* Hf2MnRh [P4/mmm]: r2SCAN unit-cell edge length a 3.186 Å, cell length c 6.381 Å, crystal density 13.20 g/cm³, mean NN distance 2.739 Å